First-principles data

Compound	Space group	System	Method	Remark	Result
tetragonal Y-Hf-Ru compound YHf₄Ru₅ (110) surface	#123	9.1 Å film	LDA	doubtful: it includes the strain energy of another functional's geometry	surface energy per unit area 2.66 J/m2
hexagonal Ru-Rh compound Ru₅Rh	#187	neutral Ru vacancy (site 1 of 3), 54-atom cell	N12	-	DOS near EF (about ±0.4 eV) 0.979 states/eV per atom